Compound & Symmetry & System & measured & Functional & Remark & Result \\
\hline
bcc Ta & - & - & - & r²SCAN & - & electronic density of states near the Fermi level (within about 0.4 eV) 1.295 states/eV per atom \\
Mo4As3P & Pm & Ni substituting for As (site 1 of 3), 1 in 12 & - & HSE06 & - & electronic density of states near the Fermi level (within about 0.4 eV) 0.413 states/eV per atom \\
ordered HfS$_{1.5}$Te$_{0.5}$ & C2/m & nanosheet, N = 2 layers & - & r²SCAN+D3(BJ) & - & energy of cleavage 0.3 J/m2 \\
Ta$_3$W$_3$Mo & Cm & Nb$_{\mathrm{W}}$ (site 1 of 3), 1 out of 12 & - & LDA & - & electronic density of states near the Fermi level (within about 0.4 eV) 0.677 states/eV per atom \\
MgY$_5$Sc$_4$ & P4/mmm & - & - & MACE-MPA-0 (machine-learned potential) & - & VRH shear modulus G 21.88 GPa; Young's modulus E in the Hill approximation 55.98 GPa; C11 72.32 GPa; C12 13.31 GPa; C13 38.37 GPa; C33 57.79 GPa \\
NiBi$_2$O$_6$ & P4$_2$/mnm & S$_{\mathrm{O}}$ (next to 1 Ni), 1 out of 24 & - & r²SCAN+rVV10 & - & electronic density of states near the Fermi level (within about 0.4 eV) 0.112 states/eV per atom; DOS spin polarization near E$_F$ 14.79 %; total magnetization of the cell 7.529 Bohr magnetons; largest local magnetic moment (spin contribution) 1.658 Bohr magnetons \\
Sc$_2$MnNiO$_6$(010) & P2$_1$/c & 5.3 Å thick film & - & r²SCAN+rVV10 & not the ground state & electron affinity 4.3 eV \\
β-Nb$_2$C(11-20) & - & 10.8 Å thick film & - & r²SCAN & - & WF 3.3 eV \\
CuBiSF$_2$(100) & Cmcm & 5.8 Å thick film & - & HSE06 & - & surface energy per unit area 0.4 J/m2 \\
TaPd6Al & P4/mmm & neutral Ta vacancy, 32-atom cell, from the pure elements & - & PBEsol & - & E$_{form}$ 3.3 eV \\
CsMnTe2 & P-1 & - & - & r²SCAN & - & a-axis lattice constant 3.964 Å; b-axis length 7.377 Å; c 10.64 Å \\
Pt$_2$Pd$_5$Al & Pbam & neutral N$_{\mathrm{i}}$, 32-atom supercell & - & HISS & - & electronic density of states near the Fermi level (within about 0.4 eV) 0.523 states/eV per atom \\
ordered Hg$_{0.5}$Zn$_{0.5}$S & P-4m2 & Ga$_{\mathrm{Hg}}$, 1 out of 8 & - & HSE06 & doubtful: it includes the strain energy of another functional's geometry & substitution energy 0.0 eV \\
manganese tungstate (MnWO4) & Cmcm, orthorhombic & neutral O self-interstitial, 36-atom cell, from the pure elements & - & HSE06 & not the ground state & E$_{form}$ 0.7 eV \\
MgLaPd2Al & P4/nmm & (100) surface, 6.4 Å film & - & HISS & - & electronic density of states near the Fermi level (within about 0.2 eV) 0.506 states/eV per atom \\
double perovskite Ba$_2$DyNbO$_6$ & - & Cl$_{\mathrm{O}}$, 16.7% Cl substitution & - & r²SCAN & - & electronic density of states near the Fermi level (within about 0.4 eV) 0.372 states/eV per atom; DOS spin polarization near E$_F$ -84.53 %; total magnetization of the cell 4 Bohr magnetons; largest local magnetic moment (spin contribution) 4.624 Bohr magnetons \\
Pd$_5$Te(110) & C2/m & 9.2 Å thick film & bulk Pd5Te (phase not stated): band gap = 0 eV (a metal, no gap) & HSE06 & - & computed VBM–CBM gap 0.0 eV \\
SrPt$_2$In$_2$ & C2/m & - & - & PBEsol & without LO-TO splitting & highest-frequency Γ mode without LO–TO splitting 167 1/cm \\
Sr$_2$CuO$_3$ & Immm & - & - & PBEsol & - & electronic density of states near the Fermi level (within about 0.4 eV) 0.127 states/eV per atom \\
Ti$_4$MoAl$_3$ & P4/mmm & - & - & r²SCAN & - & electronic density of states near the Fermi level (within about 0.4 eV) 0.772 states/eV per atom \\
YAlCO(11-20) & P6$_3$mc & 5.1 Å thick film & - & r²SCAN+D3(BJ) & - & electron affinity 2.6 eV \\
CsNaSb & I4/mmm & - & - & HSE06 & - & computed VBM–CBM gap 0.4 eV \\
ScHf$_4$N$_4$(001) & I4/m & 9.0 Å thick film & - & r²SCAN & - & mean nearest-neighbour (NN) spacing 2.165 Å; film thickness (nucleus to nucleus) 6.834 Å; smallest interatomic separation 2.119 Å \\
MgRhCuSn & F-43m & - & - & SevenNet-l3i5 (machine-learned potential) & - & heat of formation -0.4 eV/atom \\
Sc2N & I41/amd & (001) surface, 4.7 Å film & - & r²SCAN & - & electronic density of states near the Fermi level (within about 0.2 eV) 0.850 states/eV per atom \\
ordered Si$_{0.5}$Sn$_{0.5}$ & P3m1 & - & - & r²SCAN & - & a-axis lattice constant 4.249 Å; c 13.90 Å \\
La$_2$ZrScBiSb & Imm2 & - & - & vdW-DF-cx & - & electronic density of states near the Fermi level (within about 0.4 eV) 1.347 states/eV per atom; ΔH$_{mix}$ relative to La$_2$Sc$_2$BiSb (I4mm) and La$_2$Zr$_2$BiSb (I4mm) 28.45 meV per atom \\
Ta7Mo & Pmmm & W substituting for Ta (site 4 of 5), 1 in 28 & - & r²SCAN & - & a-axis lattice constant 3.280 Å; b-axis length 4.641 Å; c 9.268 Å; average distance from the impurity site to the 14 nearest atoms 3.015 Å; ΔV$_{atom}$/V$_{atom}$ -0.452 % \\
ZrTiS4 & P2/m & sheet, 1 layer & - & rev-vdW-DF2 & - & CBM effective mass 0.45 mₑ \\
Zn$_7$Al & Fm-3m & Ge$_{\mathrm{Al}}$, 1 out of 4 & - & PET-OMAD-S (machine-learned potential) & - & substitution energy 0.3 eV \\
TaNb$_3$As$_2$P$_2$(010) & Cm & 6.8 Å thick film & - & r²SCAN & - & WF 4.8 eV \\
LiTlHgTe2 & C2/m & (110) surface, 8.6 Å film & - & PBEsol & - & electron affinity 3.8 eV \\